Calculated properties

(Zn, Sn)-codoped GaN in the rocksalt structure (4.17% and 4.17% of cation sites, respectively), relaxed lattice parameters and positions (zero stress), one Ga44Zn2Sn2N48 SQS, no configurational averaging
functional: HSE06 on r²SCAN+rVV10 geometries
remark: this method missed its lab check
computed band gap (counting any defect levels): 1.67 eV

(B, Gd) co-doped layered hexagonal AlN with 8.33% B and 8.33% Gd on the cation sites, layers held flat, relaxed lattice parameters and positions (zero stress), one Al40B4Gd4N48 SQS, no configurational averaging
functional: HSE06 on r²SCAN+rVV10 geometries
remark: this method missed its lab check; 4f levels left out
computed band gap (counting any defect levels): 3.71 eV

Gd-doped polar orthorhombic Hf0.5Zr0.5O2 (Pca2₁) with Gd on 12.5% of cation sites and charge-compensating vacancies on 3.12% of O sites, biaxially strained (+2%) (001) film, single Hf14Zr14Gd4O62 SQS, coherent polarization reversal, O-crossing path through Pbcm (cation planes traversed)
functional: HSE06 on r²SCAN+rVV10 geometries
remark: 4f levels left out
computed band gap (at the transition state): 4.69 eV

layered hexagonal (held flat) AlN with Mg on 12.5% of the cation sites and Hf on 12.5% of the cation sites, with the dopants filling adjacent basal planes in turn, stress-free, Al36Mg6Hf6N48 cell
functional: LDA
remark: the same calculation in HSE06 missed its lab check
computed band gap (counting any defect levels): 2.55 eV

wurtzite AlN alloyed with In and Y at 4.17% and 4.17% of the cation sites, respectively, fully relaxed, one Al44In2Y2N48 SQS, lowest unconstrained polarization switching pathway found for 48 f.u.
functional: HSE06 on r²SCAN+rVV10 geometries
computed band gap (at the transition state): 4.37 eV

perovskite-type BaTiO3 containing 1 K on Ba sites and 1 Ta on Ti sites per 8 formula units, stress-free monoclinic Cm structure, one SQS configuration
functional: HSE06 on r²SCAN+rVV10 geometries
remark: not checked against measurements
computed band gap: 3.73 eV

single quintuple layer of Ga2SeTe2 in the α-In2Se3 type with Te-Ga-Se-Ga-Te atomic sheets from the bottom, relaxed from a polar start, tetrahedral metal below and octahedral metal above
functional: LDA
remark: not checked against measurements; another form is lower than the polar one
computed band gap: 0.50 eV

monoclinic (P21/c) HfO2 with Sc on 12.5% of the cation sites and W on 6.25% of the cation sites, stress-free, one quasi-random Hf26Sc4W2O64 cell
functional: r²SCAN+rVV10
remark: not checked against measurements
computed band gap (counting any defect levels): 2.71 eV

rock salt AlN with Li on 4.17% of the cation sites and P on 4.17% of the cation sites, stress-free, one quasi-random Al44Li2P2N48 cell
functional: PBEsol
remark: the same calculation in HSE06 missed its lab check
computed band gap (counting any defect levels): 2.50 eV

wz-Al0.75Sc0.25N with Si and compensating vacancies on 6.25% and 2.08% of the cation lattice sites, respectively, (0001)-oriented film at -2% biaxial strain, single Al32Sc12Si3N48 special quasirandom structure, lowest unconstrained polarization-switching path found for 48 formula units
functional: HSE06 on r²SCAN+rVV10 geometries
computed band gap (at the transition state): 3.85 eV

(Ga, Y) co-doped layered hexagonal AlN with 8.33% Ga and 8.33% Y on the cation sites, layers held flat, relaxed lattice parameters and positions (zero stress), one Al40Ga4Y4N48 SQS, no configurational averaging
functional: r2SCAN
remark: the same calculation in HSE06 missed its lab check
computed band gap (counting any defect levels): 3.21 eV

HfO2 with the monoclinic P21/c structure, Lu acceptors on 6.25% of the cation sublattice, O-site vacancies (1.56%) providing charge compensation, epitaxially strained to the (111) plane of the polar phase at -2% biaxial strain, in its own lowest-energy orientation, single Hf30Lu2O63 SQS
functional: HSE06 on r²SCAN+rVV10 geometries
remark: not checked against measurements; the monoclinic phase is strongly distorted
computed band gap (counting any defect levels): 5.30 eV

6-layer stack of BN in Ab Ca Bc Ca Ab Bc stacking, stacking written from the bottom layer up, anion sites capitalized
functional: optB86b-vdW
remark: not checked against measurements
computed band gap: 4.07 eV

wz-Zn0.67Mg0.33O with Ce and compensating vacancies on 4.17% and 4.17% of the cation lattice sites, respectively, fully relaxed, one Zn28Mg16Ce2O48 SQS, lowest unconstrained polarization switching pathway found for 48 f.u.
functional: HSE06 on r²SCAN+rVV10 geometries
computed band gap (at the transition state): 3.22 eV

antipolar orthorhombic (Pbca) HfO2 with Sr on 6.25% of the cation sites and Mo on 6.25% of the cation sites, stress-free, one quasi-random Hf28Sr2Mo2O64 cell
functional: HSE06 on r²SCAN+rVV10 geometries
remark: not checked against measurements
computed band gap (counting any defect levels): 2.92 eV

non-polar orthorhombic HfO2 (space group Pbcn) co-doped with 6.25 cat.% Ca and 12.5 cat.% Ta, relaxed lattice parameters and positions (zero stress), one Hf26Ta4Ca2O64 SQS, no configurational averaging
functional: r2SCAN
remark: not checked against measurements
computed band gap (counting any defect levels): 4.32 eV